Task: estimate the rev-vdW-DF2 result for the band of the wag of CH2 bonded to C and N (mixed with the umbrella of CH3 bonded to C; 4 modes per cell) at the reacting site after the step O-H* + Hf(NEt2)4 → O-Hf(NEt2)3* + HNEt2 on Q³ α-cristobalite SiO2(101) surface (4.9 SiOH nm⁻²) (1.6 nm² cell) (remark: not checked against measurements; the product may have lower forms).
Answer: infrared intensity (per cell, field normal to the surface) 19 km/mol